Computed values

tetragonal strontium hafnate (110); HSE06, with the vacuum from r2SCAN; ionization energy (HSE06): 5.97 eV; electron affinity χ calculated with HSE06: 0.25 eV